Computed values

r2SCAN+U gives monoclinic Mo$_{2}$Mg$_{4}$O$_{9}$ (C2/c) an enthalpy of formation of -2.5 eV/atom.